Computed values

SevenNet-0 (machine-learned potential) run on orthorhombic VPtNi (Imm2), (010)-oriented surface, 9.1-Å-thick slab finished: surface energy σ = 2.14 J/m²
MACE-MPA-0 (machine-learned potential) run on hexagonal RhAl3 (P-6m2), (11-20)-oriented surface, 8.7-Å-thick slab finished: surface energy σ = 1.34 J/m²
PW91 run on trigonal Ga2AlP2Sb (P3m1), (11-20)-oriented surface, 6.1-Å-thick slab (remark: doubtful: it includes the strain energy of another functional's geometry) finished: surface energy σ = 0.62 J/m²
PET-OMAD-S (machine-learned potential) run on trigonal Si2CGe (P3m1), (11-20)-oriented surface, 3.4-Å-thick slab finished: surface energy σ = 0.62 J/m²
DFT-PBEsol run on γ-LiAlO2, (001)-oriented surface, 6.3-Å-thick slab finished: surface energy σ = 1.67 J/m²
SevenNet-0 (machine-learned potential) run on NiSi2 (Fm-3m), (111) surface, 12.5 Å film finished: surface energy σ = 0.76 J/m²
MACE-MPA-0 (machine-learned potential) run on orthorhombic CoNiSi4 (Pmmn), (100)-oriented surface, 7.5-Å-thick slab finished: surface energy σ = 1.40 J/m²
DFT-PBE run on monoclinic TiSiN2O (Cc), (010)-oriented surface, 11.6-Å-thick slab (remark: doubtful: it includes the strain energy of another functional's geometry) finished: surface energy σ = 1.49 J/m²
DFT (LDA) run on trigonal B3AlN4 (P3m1), (11-20)-oriented surface, 5.4-Å-thick slab (remark: doubtful: it includes the strain energy of another functional's geometry) finished: surface energy σ = 1.26 J/m²
PET-OMat-S (machine-learned potential) run on trigonal MgAl2Si2 (P-3m1), (11-20)-oriented surface, 6.1-Å-thick slab finished: surface energy σ = 0.87 J/m²
DFT-PBEsol run on tetragonal MnAu2 (I4/mmm), (001)-oriented surface, 17.2-Å-thick slab finished: surface energy σ = 1.63 J/m²
PW91 run on α-cristobalite GeO2, (001)-oriented surface, 9.1-Å-thick slab (remark: doubtful: it includes the strain energy of another functional's geometry) finished: surface energy σ = 1.39 J/m²
revPBE run on CdTe, (110)-oriented surface, 6.9-Å-thick slab (remark: doubtful: it includes the strain energy of another functional's geometry) finished: surface energy σ = 0.14 J/m²
RPBE run on tetragonal SnP, (100)-oriented surface, 11.5-Å-thick slab finished: surface energy σ = 0.36 J/m²
DFT-PBEsol run on tetragonal MnFeCo2 (P4mm), (110)-oriented surface, 6.9-Å-thick slab (remark: doubtful) finished: surface energy σ = 3.07 J/m²
DFT (LDA) run on Sc3In2N5 (I4/mmm), (110) surface, 6.8 Å film (remark: doubtful: it includes the strain energy of another functional's geometry) finished: surface energy σ = 1.27 J/m²
CHGNet 0.3.0 (machine-learned potential) run on NaCl-type ErP, (001)-oriented surface, 5.6-Å-thick slab (remark: not the ground state) finished: surface energy σ = 0.40 J/m²
PET-OMat-S (machine-learned potential) run on trigonal InGaNAs (P3m1), (11-20)-oriented surface, 3.8-Å-thick slab finished: surface energy σ = 0.37 J/m²
DFT (LDA) run on cubic Co (Fm-3m), (111)-oriented surface, 6.1-Å-thick slab (remark: doubtful: it includes the strain energy of another functional's geometry) finished: surface energy σ = 2.72 J/m² [observed: Co (Fm-3m): mean surface energy = 2.282 J/m² (high temperature, near melting point)]
EAM (force field) run on orthorhombic PdAu2 (Cmcm), (001)-oriented surface, 8.2-Å-thick slab finished: surface energy σ = 1.21 J/m²
DFT-PBE run on LaCu2Si2 (I4/mmm), (100) surface, 8.2 Å film (remark: doubtful: it includes the strain energy of another functional's geometry) finished: surface energy σ = 1.41 J/m²
MEAM (force field) run on tetragonal CoCu2 (I4/mmm), (110)-oriented surface, 5.2-Å-thick slab finished: surface energy σ = 1.59 J/m²
PET-OMat-S (machine-learned potential) run on ScAuGe (F-43m), (110) surface, 6.7 Å film finished: surface energy σ = 1.27 J/m²
DFT (LDA) run on rhombohedral CdGeN2 (R3m), (11-20)-oriented surface, 6.7-Å-thick slab (remark: doubtful: it includes the strain energy of another functional's geometry) finished: surface energy σ = 0.92 J/m²